Simulation summary

Task: estimate the PBEsol on r²SCAN geometries result for an interstitial Ni atom in organosilicate glass (SiCOH) with CH3:Si = 1:1 (charge +1, Fermi level at mid-gap, mean over cells' lowest sites) (remark: not checked against measurements; the glass is a bond-switching model).
Answer: E<sub>sol</sub> vs. bulk Ni 3.21 eV and solution energy referenced to the isolated Ni atom -2.25 eV

Task: estimate the transition-state theory on RPBE//r²SCAN+rVV10 result for the reaction GeH2C4H9* → GeH3* + CH2C(CH3)2(g) (β-hydride elimination; the group's β H atom goes to the Ge atom that bore the alkyl) at the two atoms of one dimer (Ge-GeH2C4H9 and Ge-H) on otherwise H-covered Si(001)-2×1, with its top layer of Ge (2.36 nm² cell) (remark: not checked against measurements).
Answer: log₁₀(k/s⁻¹) for barrier crossing at 400 °C -10.2, log₁₀(k/s⁻¹) for barrier crossing at 600 °C -4.8, log₁₀(k/s⁻¹) for barrier crossing at 800 °C -1.3 and log₁₀(k/s⁻¹) for barrier crossing at 1000 °C 1.0

Task: estimate the HSE result for a complex of a carbon substitutional on oxygen and a nitrogen substitutional on oxygen (CO–NO) in orthorhombic hafnium(IV) oxide (Pca2<sub>1</sub>) (in its lowest form at each charge) (remark: its two charges lie on unlike sites or axes; not checked against measurements).
Answer: (+3/+1) charge transition level above the VBM at -1.5% hydrostatic volume change 2.881 eV, (+3/+1) charge transition level above the VBM at +1.5% hydrostatic volume change 2.929 eV, (+3/+1) charge transition level above the VBM at -2% biaxial strain in the (001) plane 3.102 eV, (+3/+1) charge transition level above the VBM at +2% biaxial strain in the (001) plane 2.708 eV, thermodynamic transition level ε(+3/+1) relative to the valence band maximum, uniaxial stress along [100] giving -1% strain 2.928 eV and thermodynamic transition level ε(+3/+1) relative to the valence band maximum, uniaxial stress along [100] giving +1% strain 2.877 eV

Q: What does r²SCAN on r²SCAN+rVV10 geometries give for the reaction Si-CH3 + H2S → Si-SH + CH4 of one molecule with one Si-CH3 bond in porous organosilica glass (SiCOH) with Me/Si = 2/3 (simulation cell: Si<sub>27</sub>C<sub>18</sub>O<sub>45</sub>H<sub>54</sub>) (at the bond with the lowest transition state found) (remark: barely checked against measurements; the glass is a bond-switching model; probably about 0.2 eV too low, to judge by coupled cluster on molecules)?
A: The activation energy relative to the molecule's lowest-energy state next to the bond is 2.45 eV.

Task: estimate the r²SCAN+rVV10//rev-vdW-DF2 result for the reaction Me-amd* + CH3OH* → HMe-amd* + CH3O* on Co(0001) (HMe-amd: N,N'-dimethylacetamidine, Me-amd: N,N'-dimethylacetamidinate) (remark: the same calculation in rev-vdW-DF2 missed its lab check).
Answer: activation energy relative to the separately adsorbed reactants 0.19 eV

Q: What does r²SCAN give for a vacancy on the Si site near the interface of SiO<sub>2</sub> on the polar faces of 4H-polytype SiC, model 3 (3.2 Å into the 4H-SiC from interface 1, the Si face, (0001), of 4H-SiC against SiO2, at a site bonded to 4 C) (remark: one site in one model; the defect moves or rebonds away from this site; a broken-symmetry spin state; the same calculation in HSE06 missed its lab check)?
A: The thermodynamic transition level ε(+1/0) relative to the 4H-SiC valence band maximum is 1.41 eV and the thermodynamic transition level ε(0/-1) relative to the 4H-SiC valence band maximum is 0.92 eV.

Q: What does r²SCAN ΔSCF on HSE06 geometries give for an O atom (bonded to 2 Hf at 2.06 to 2.59 Å and 2 Zr at 2.07 to 2.15 Å; 2.8 Å from the defect's centre; 2.9 Å into the orthorhombic Hf0.5Zr0.5O2 from the interface) at an O vacancy (charge +1; spin moment 1 μB; 4.5 Å into the orthorhombic Hf0.5Zr0.5O2 from the interface) in a stack of orthorhombic Hf<sub>0.5</sub>Zr<sub>0.5</sub>O<sub>2</sub>(100) film on an amorphous SiO<sub>2</sub> substrate (remark: atoms' shifts narrowly missed their lab check; one small model of the interface; the alloy is an ordered stand-in; the mean of any spin-split line)?
A: The change in the same atom's O 1s binding energy on introducing the defect is 0.21 eV.

Q: What does ωB97X-D3(BJ) give for the product complex of the gas-phase protolysis RhCp(CO)2 + CH3CH2OH → Rh(CH3CH2O)(CO)2 + CpH (singlet)?
A: The hydrogen–carbon distance for the bond that the reaction forms is 1.10 angstrom and the Mayer bond order of the H–C bond formed in the reaction is 0.92.

Task: estimate the optB88-vdW on rev-vdW-DF2 geometries result for an ordered monolayer of the phosphonic acid C18H39O3P (R-PO(OH)2 → RPO3H* + H*, R = octadecyl, H* on a surface anion) on bare tetragonal SrTiO3(001), SrO-ended (remark: this kind of calculation missed its lab check; at one density or more, protons moved, so the layer isn't quite the equation's product; at one density or more, includes a rearrangement of the surface).
Answer: optimal packing density among 2.2, 3.3 and 4.95 (lowest energy per molecule) 3.30 molecules/nm²

Task: estimate the PBEsol on HSE06 geometries result for C on O's site next to interstitial Li in alpha-quartz SiO2 (P3221) (charge 0, spin 1/2, about C1 symmetry, nucleus: O with 2 Si at 1.61 to 1.62 Å, 2.81 Å from the atom with the most spin).
Answer: isotropic part of the ¹⁷O hyperfine tensor -8.86 MHz, anisotropic part b of the ¹⁷O hyperfine interaction (A∥ = a<sub>iso</sub> + 2b) -4.83 MHz, C<sub>Q</sub>(¹⁷O) -4.88 MHz and spin density integrated over the atom's Voronoi cell 0.030 electrons

Q: What does HSE give for a complex of a gallium substitutional on aluminum and hydrogen at an interstitial site (Ga<sub>Al</sub>–H<sub>i</sub>) in aluminium nitride (charge 0, spin 1/2, about Cs symmetry, nucleus: Ga with 4 N at 1.94 to 1.95 Å, part of the defect, 2.46 Å from the atom with the most spin) (remark: this charge is never the stable one; the sign means little, as η is near 1)?
A: The ⁶⁹Ga quadrupolar coupling constant C<sub>Q</sub> is -3.19 MHz and the asymmetry parameter η is 0.90.

Q: What does PBEsol on r²SCAN geometries give for a cobalt substitutional on aluminum (CoAl) in cubic rhodium aluminide (Pm-3m) (remark: not checked against measurements)?
A: The solution energy of Co relative to bulk Co and bulk Al is 2.35 eV.